Computed values

α-indium monochloride (P2₁3), using the r2SCAN-rVV10 relaxed structure
functional: mBJ
theoretical band gap: 2.45 eV